DFT results

With r²SCAN, we obtain for Y3MgNi2 (P4/mmm) a width of the hyperbolic region of 0.00 eV and an average interband ε₂ between 800 and 2500 nm of 24.
With r²SCAN+U, we obtain for monoclinic CrCsP2O7 (P21/c, No. 14) an elastic constant C46 of -1.7 GPa.
With r²SCAN, we obtain for rhombohedral Sc4C2Bi (R-3m, No. 166) a main component V_zz of the EFG tensor at C of 0.59 ×10²¹ V/m², an EFG asymmetry (C) of 0.00, a main component V_zz of the EFG tensor at Bi of -80.4 ×10²¹ V/m², an EFG asymmetry (Bi) of 0.00, a Bi quadrupolar coupling magnitude of 820 MHz and a highest NQR transition frequency for Bi of 137 MHz.
With HSE, we obtain for triclinic bismuth tungsten oxide Bi17W3O34 (P1, No. 1) a calculated VBM–CBM gap of 1.6 eV.
With r²SCAN, we obtain for tetragonal Co-Rh-Ga compound Co4RhGa5 (P4/mmm, No. 123) a volume dependence of the magnetic moment, ∂ln m/∂ln V of 2.52 and a bulk modulus (K) of 189 GPa.
With r²SCAN+rVV10, we obtain for tetragonal lithium silver vanadium selenide LiAg2VSe4 (I-42m, No. 121) a calculated smallest direct band-gap energy E_g,dir of 0.72 eV.
With r²SCAN, we obtain for tetragonal Ni-Rh compound NiRh2 (P4/nmm, No. 129) a reflectance at 450 nm of 75 %, a reflectance at 550 nm of 77 %, a reflectance at 633 nm of 80 % and a reflectance at 650 nm of 80 %.
With r²SCAN, we obtain for monoclinic strontium iridium carbide Sr3IrC4 (C2/m, No. 12) a 5d orbital population per Ir atom (occupied states) of 8.3, an occupied Ir 5d band centre relative to E_F of -2.61 eV, a 2p orbital population per C atom (occupied states) of 3.4 and an occupied C 2p band centre relative to E_F of -4.98 eV.